Simulation summary

According to r²SCAN, Be$_{2}$Hg$_{4}$TeSe$_{5}$ (Cm, No. 8) ((001)-plane biaxial strain: -1.5%) has an elastic strain energy of 3.890 meV atom⁻¹ and an average in-plane stress (σ$_{xx}$ + σ$_{yy}$)/2 (tensile > 0) of -1.647 GPa.
According to GGA-PBEsol, B$_{2}$Al$_{4}$P$_{5}$As (P3m1, No. 156) ((0001)-plane biaxial strain: +1.5%) has an elastic strain energy of 4.576 meV atom⁻¹ and an average in-plane stress (σ$_{xx}$ + σ$_{yy}$)/2 (tensile > 0) of 2.686 GPa.
At the rVV10 level, In$_{2}$Sb$_{2}$S$_{3}$Se$_{3}$ (R3m, No. 160) ((0001)-plane biaxial strain: -1%) shows an elastic strain energy of 1.597 meV atom⁻¹ and an average in-plane stress (σ$_{xx}$ + σ$_{yy}$)/2 (tensile > 0) of -1.002 GPa.
According to GGA-PBEsol, Bi2In2S5O (P1) (-2.25% biaxial strain in the (010) plane, other dimensions held) has an elastic strain energy of 11.99 meV atom⁻¹ and an average in-plane stress (σ$_{xx}$ + σ$_{yy}$)/2 (tensile > 0) of -3.917 GPa.
At the r²SCAN level, rhombohedral Ca3SiO5 (R3m) (-0.5% uniaxial strain along [0001]) shows an elastic strain energy of 0.158 meV atom⁻¹ and a uniaxial stress σ (positive in tension) of -0.740 GPa.
At the r²SCAN level, KPtO$_{6}$I (P312, No. 149) (+1.5% biaxial strain in (11-20), no Poisson relaxation) shows an elastic strain energy of 2.926 meV atom⁻¹ and an average in-plane stress (σ$_{xx}$ + σ$_{yy}$)/2 (tensile > 0) of 1.951 GPa.
At the GGA-PBEsol level, wurtzite AlSb ((0001)-plane biaxial strain: -0.75%) shows an elastic strain energy of 1.280 meV atom⁻¹ and an average in-plane stress (σ$_{xx}$ + σ$_{yy}$)/2 (tensile > 0) of -0.913 GPa.
According to GGA-PBEsol, Ga$_{3}$AlPSb$_{3}$ (Cm, No. 8) (+2% biaxial strain in (010), no Poisson relaxation) has an elastic strain energy of 8.807 meV atom⁻¹ and an average in-plane stress (σ$_{xx}$ + σ$_{yy}$)/2 (tensile > 0) of 2.565 GPa.